## monoclinic CuMnPtO₆ (C2/c)
r2SCAN+U results
field gradient Vzz (Cu): 15.0 ×10²¹ V/m²
field gradient's asymmetry (Cu): 0.93
quadrupole coupling size (Cu): 79.5 MHz
highest NQR line (Cu): 45.1 MHz
field gradient Vzz (Mn): 0.60 ×10²¹ V/m²
field gradient's asymmetry (Mn): 0.60

## monoclinic RbInP₂Se₇ (C2)
hybrid DFT (HSE06) results
calculated least direct gap: 2.16 eV
calculated band gap with spin-orbit coupling: 2.12 eV

## gadolinite-(Y) (Y₂Be₂FeSi₂O₁₀)
hybrid DFT (HSE06) results
calculated least direct gap: 4.22 eV

## Sc5HfRu6 (Immm)
DFT (r2SCAN) results
shear modulus: 65.7 GPa
Young's modulus: 173 GPa
Poisson ratio: 0.32
density: 8.54 g/cm³
hydrostatic bulk modulus: 161 GPa
universal anisotropy index: 0.54

## cubic K₆RaBr₈ (Fm3̄m)
r2SCAN+rVV10 results
mean Bader basin volume (K): 22.4 Å³
mean Bader basin volume (Ra): 32.0 Å³
mean Bader basin volume (Br): 48.2 Å³

## monoclinic LiAgCl₄ (C2/c)
r2SCAN+rVV10 results
volume: 22.0 Å³/atom

## Zr2IrGe2 (P4/mbm)
DFT (r2SCAN) results
quadrupole coupling size (Ge): 33.7 MHz
highest NQR line (Ge): 5.62 MHz

## tetragonal ScHf₂AuN (P4/mmm)
DFT (r2SCAN) results
unscreened plasma energy of free electrons: 3.33 eV
least unscreened plasma energy over polarisations: 2.57 eV
lowest plasmon: 10.02 eV
sunlight absorbed by an opaque piece: 51 %
daylight through a 10 nm film: 20 %
width of hyperbolic range: 0.00 eV

## monoclinic Ba₂TiSe₅ (P2₁/c)
r2SCAN+rVV10 shifted to the HSE06 gap results
refractive index at 589 nm (perpendicular to the ab plane): 2.80
refractive index at 589 nm (along b): 3.36
refractive index at 589 nm (along a): 3.39

## orthorhombic Fe₂Rh (Cmcm)
DFT (r2SCAN) results
nearest neighbours (Fe–Fe): 2.51 Å
nearest neighbours (Fe–Rh): 2.56 Å

## tetragonal Y₂AuIn₈ (P4/mmm)
DFT (r2SCAN) results
width of hyperbolic range: 0.00 eV
mean interband ε2 from 800 to 2500 nm: 52

## tetragonal La₂CuZn (P4/mmm)
DFT (r2SCAN) results
plasma frequency: 4.28 eV
rms Fermi velocity: 3.97 ×10⁵ m/s
resistivity times mean free path: 12.9 ×10⁻¹⁶ Ω m²
lowest plasma frequency: 4.23 eV
highest plasma frequency: 4.39 eV
resistivity times mean free path along best axis: 12.1 ×10⁻¹⁶ Ω m²